Sr$_2$(CN$_2$)Cl$_2$ [C2/m, No. 12] / r²SCAN / total magnetic moment per atom: 0.0 μB/atom
BaSrBe$_4$P$_4$ [Cmmm, No. 65] / r²SCAN / total magnetic moment per atom: 0.0 μB/atom
WNBr$_3$ [Pmc2$_1$, No. 26] / r²SCAN+rVV10 / total magnetic moment per atom: 0.0 μB/atom
vanadium(III) chloride [P6$_3$/mcm, No. 193] / r²SCAN+rVV10 (remark: the magnetic order is undecided) / total magnetic moment per atom: 0.0 μB/atom
Sc$_3$Al(BO$_3$)$_4$ [R32, No. 155] / PBE / total magnetic moment per atom: 0.0 μB/atom
B$_2$AsP [Pna2$_1$, No. 33] / r²SCAN / total magnetic moment per atom: 0.0 μB/atom
MgRuSe2 [P-3m1] / r²SCAN+rVV10 / total magnetic moment per atom: 0.0 μB/atom
KMgI3 [P63/mmc] / r²SCAN+rVV10 / total magnetic moment per atom: 0.0 μB/atom
CaZnOSe [P6$_3$mc, No. 186] / r²SCAN / total magnetic moment per atom: 0.0 μB/atom
PBrF4 [Cmcm] / r²SCAN+D4 / total magnetic moment per atom: 0.0 μB/atom
Rb2HgNiF6 [P4/mmm] / r²SCAN+U / total magnetic moment per atom: 0.0 μB/atom
B2 ScPt [Pm-3m, No. 221] / PBE / total magnetic moment per atom: 0.0 μB/atom
Ca(SH)Br [P6$_3$mc, No. 186] / r²SCAN+rVV10 / total magnetic moment per atom: 0.0 μB/atom
wurtzite magnesium telluride / r²SCAN+rVV10 / total magnetic moment per atom: 0.0 μB/atom
MoB$_2$O$_6$ [Pmn2$_1$, No. 31] / r²SCAN / total magnetic moment per atom: 0.0 μB/atom
Ba$_2$Be$_3$O$_5$ [P-42$_1$m, No. 113] / r²SCAN / total magnetic moment per atom: 0.0 μB/atom